r2SCAN0 run on cubic BaCl2 finished: calculated band gap = 7.87 eV
hybrid DFT (HSE06) run on monoclinic Al3PS3 in Cc finished: calculated band gap = 3.01 eV
hybrid DFT (HSE06) run on orthorhombic Ba5Ti3O11 in Imm2 finished: calculated band gap = 3.64 eV
hybrid DFT (HSE06) run on CsInSb2 in C2/m finished: calculated band gap = 0.39 eV